Mg3Cd3Mn2Te8 (#11) by r²SCAN+rVV10 -> theoretical bandgap energy 2.10 eV
Li5Ti4Ni5Al6 (#160) by DFT-PBE -> theoretical bandgap energy 0.00 eV
Ta3SBr7 (Cm) by an optimally tuned hybrid with spin-orbit coupling -> theoretical bandgap energy 1.75 eV
pyrophyllite dehydroxylate (Al2Si4O11) (#2) by DFT-PBE -> theoretical bandgap energy 4.24 eV
Zr3V4Ge4 (#139) by DFT-PBEsol -> theoretical bandgap energy 0.00 eV
SiTe4 (#166) by PBE+D3 -> theoretical bandgap energy 0.00 eV
ZrPdAs (#189), nonmagnetic calculation by DFT-r2SCAN -> theoretical bandgap energy 0.00 eV
TlI (Cmcm) by an optimally tuned hybrid with spin-orbit coupling -> theoretical bandgap energy 2.59 eV [observed: band gap 2.79 eV]
SeO2 (#57) by r²SCAN+rVV10 -> theoretical bandgap energy 3.51 eV
ScTiNbB6 (#187) by DFT-r2SCAN -> theoretical bandgap energy 0.00 eV
Rb2Al2H3 (#12) by DFT-HSE06 -> theoretical bandgap energy 1.02 eV
La2InTe4 (#122) by DFT-HSE06 -> theoretical bandgap energy 0.00 eV
NiWMoO7 (#146) by r²SCAN+U -> theoretical bandgap energy 3.79 eV
BaSrSbCl (#62) by DFT-r2SCAN -> theoretical bandgap energy 1.43 eV
Th3GeO4 (#164) by DFT-r2SCAN -> theoretical bandgap energy 0.00 eV
Pb5S4Br2 (C2/m) by DFT-HSE06 -> theoretical bandgap energy 1.48 eV